Computed values

Q: What does OFR2 give for TiAuGa in P-6m2?
A: The electronic DOS in a window of about ±0.4 eV centered on the Fermi energy is 0.676 states/eV per atom.

Task: estimate the MACE-MPA-0 (machine-learned potential) result for BaSrAl<sub>4</sub>Te<sub>4</sub>Se<sub>4</sub> in C222.
Answer: mean atomic volume 32.8 Å3/atom